Calculated properties

1. orthorhombic In<sub>6</sub>AlGaS<sub>8</sub> (Amm2): r2SCAN theoretical band-gap energy 0.97 eV
2. trigonal Ge<sub>2</sub>SbGaSe<sub>5</sub> (P3m1): LDA (remark: doubtful: the gap is so narrow that the bands may be crossed or inverted) theoretical band-gap energy 0.05 eV